DFT (r2SCAN) gives Zn substituting for In in In2AlBSb4 (Pmm2) (1 in 8) a theoretical energy gap between occupied and unoccupied states of 0.000 eV.
DFT (PBEsol) gives a Cl-on-F substitution (Cl_F) in AgCrTeF2 (P2/m) (1 out of 12) an energy of substitution of 2.24 eV.
DFT (PBEsol) predicts that Pt4Ni (I4/m) has a lattice constant a of 6.074 Å and a lattice parameter c of 3.853 Å.
DFT (LDA) gives Mo3S3Se2Te (P3m1) a theoretical energy gap between occupied and unoccupied states of 0.000 eV.
hybrid DFT (HSE06) gives a neutral Ag vacancy defect (Vac_Ag) in AgCuAl6 (Fm-3m) (32-atom supercell, referenced to the pure elements) (remark: doubtful: it includes the strain energy of another functional's geometry) a ΔEf of 0.15 eV.
DD-r2SCANH predicts that a Sb-on-Sn substitution (Sb_Sn) in MgTl2SnTe4 (I-42m) (1 out of 4) (remark: doubtful) has a theoretical largest gap near EF of 0.355 eV and a theoretical energy gap between occupied and unoccupied states of 0.355 eV.
DFT (PBEsol) predicts that YPt5Ga2 (Fmmm) has a volume per atom of 15.7 Å³ per atom.
DFT (LDA) gives a sheet of MoTe2 (P-6m2) (4 layers) an electron effective mass of 0.56 m0.
DFT (r2SCAN) gives TaTcIrAl (F-43m) a lattice constant a of 6.197 Å.
hybrid DFT (HSE06) predicts that the (110) facet of NbMnIrAl (F-43m) (6.4 Å thick film) has a near-Fermi-level density of states (DOS, window half-width ≈ 0.2 eV) of 0.077 states/eV per atom, a spin polarisation of the electronic states near the Fermi level of 67.93 % and a maximum atom-resolved spin moment of 4.183 Bohr magnetons.
hybrid DFT (HSE06) predicts that a Hf-on-Zr substitution (Hf_Zr) (site 3 of 7) in Zr7TaC4N4 (Pm) (1 out of 21) has a near-Fermi-level density of states (DOS, window half-width ≈ 0.4 eV) of 0.236 states/eV per atom.
optB86b-vdW predicts that the (110) facet of ordered MgSe0.5Te0.5 (I-42d) (4.4 Å thick film) (remark: doubtful: it includes the strain energy of another functional's geometry) has a surface energy of 0.46 J/m2.